{"compound": "Ca2Ir2GaAl", "space_group": "C2/c", "system": "point defect Ru_Ir, substitution level 1/8", "method": "optPBE-vdW", "electronic density of states near the Fermi level (within about 0.4 eV) [states/eV per atom]": 0.419}
{"compound": "CoAsS (cobalt sulfarsenide)", "space_group": "Pmn2_1", "system": "(010) face, film thickness 9.1 Å", "observed": "bulk CoAsS (cobaltite, Pca21): band gap 0.6 eV (298 K)", "method": "HISS", "calculated band gap [eV]": 0.00}
{"compound": "Ga5Al2As7", "space_group": "Imm2", "system": "Si substituting for Ga (site 3 of 3), 1 in 10", "method": "PBEsol", "remark": "doubtful", "energy of substitution [eV]": 1.28}
{"compound": "Au2Cu3(0001) slab", "space_group": "R-3m", "system": "film thickness 7.1 Å", "method": "PBEsol", "remark": "doubtful", "electronic density of states near the Fermi level (within about 0.2 eV) [states/eV per atom]": 0.230}